Simulation summary

(101)-oriented alpha-cristobalite SiO<sub>2</sub> with 4.9 Q3 Si-OH surface sites per nm², band of the bend of OH bonded to Si (mixed with the Si-O stretch of OH bonded to Si; 2 modes per cell) at the reacting site before the step O-SiMe3* + MgCp2 → O-Mg(C5H5)* + Si(C5H5)Me3 (earlier: SiMe3(NMe2) binds at O-H and loses NMe2 as HNMe2), 1.6 nm² cell; GGA-PBEsol (remark: not checked against measurements); absolute IR intensity A per cell (E-field perpendicular to the surface): 200 km/mol